Calculated properties

gas-phase addition pathway from OsO$_4$ + HBr to OsO$_3$(OH)Br by ωB97X-D3(BJ) -> H–Br distance in the product (broken bond) 2.32 Å, H–Br Mayer bond order in the product (broken bond) 0.05, distance between the newly bonded Os and Br atoms in the product 2.57 Å, Mayer bond order (MBO) of the newly formed Os–Br bond in the product 0.78, distance between the newly bonded H and O atoms in the product 0.97 Å, Mayer bond order (MBO) of the newly formed H–O bond in the product 0.94
pre-reaction complex of the gas-phase protolysis Ta(NH$_2$)Br$_4$ + NH$_3$ → Ta(NH$_2$)$_2$Br$_3$ + HBr, singlet state by ωB97X-D3(BJ) -> H–Br distance (bond formed in the reaction) 2.80 Å, Mayer bond order of the new H–Br bond made by the reaction 0.00